DFT results

A thin film exposing the (11-20) face of CuRu (thickness of about 8 Å, with substitution of the outermost Ru by Ir) was studied in DFT (PBEsol), where its mean distance to the nearest neighbour equals 2.506 Å, its height between the outermost atoms equals 6.310 Å and its distance from a replaced site to the nearest atom of the rest of the film equals 2.487 Å.
Within r2SCAN meta-GGA, the (11-20) face of rhombohedral ordered ScTe0.5Se0.5 (R-3m) (13.8 Å thick) is found to have a mean distance to the nearest neighbour of 2.716 Å, a distance between the film's outermost nuclei of 12.44 Å and a shortest distance between two atoms of 2.556 Å.
Within r²SCAN+D3(BJ), a sheet of ZnSnO3 (R3m) (3 layers) is found to have a mean distance to the nearest neighbour of 2.017 Å, a height between the outermost atoms of 17.89 Å and a mean spacing of the layers of 6.787 Å.
The (100) face of orthorhombic Ru2BaGe2 (Fddd) (11.0 Å thick) was studied in r2SCAN meta-GGA, where its mean distance to the nearest neighbour equals 2.577 Å, its distance between the film's outermost nuclei equals 9.564 Å and its shortest distance between two atoms equals 2.337 Å.